First-principles data

| formula | symmetry | system | method | remark | E_surf [J/m2] |
|---|---|---|---|---|---|
| LiMgAg6 | Fm-3m | (110) surface | r2SCAN meta-GGA | - | 1.02 |
| cubic Fe2Pd | Fd-3m | (3 1 1) surface | r2SCAN meta-GGA | - | 2.03 |
| cubic Ta6AlSn | Pm-3 | (1 0 0) surface | DFT (PBEsol) | - | 2.32 |
| LaY3Rh3PtSbTe3 | R3m | (10-11) surface | r2SCAN+rVV10 | may be polar | 1.20 |